{"compound": "orthorhombic BaTeSe", "space_group": "Fmmm", "system": "under biaxial strain of -0.5% in the (010) plane", "method": "GLLB-SC", "calculated band gap [eV]": 1.2}
{"compound": "rhombohedral Ga2TiScO6", "space_group": "R3", "method": "SevenNet-l3i5 (machine-learned potential)", "V/N [Å³/atom]": 11}
{"compound": "trigonal ordered Ga0.5Al0.5N", "space_group": "P3m1", "system": "P3m1 ordering, 38% unlike pairs", "method": "DFT (PBE)", "V/N [Å³/atom]": 11}
{"compound": "RuOCl2", "system": "two-dimensional crystal, +2% equibiaxial in-plane strain", "method": "PET-MAD-S 1.6 (machine-learned potential)", "remark": "without LO-TO splitting", "ω_max(Γ) [1/cm]": 735}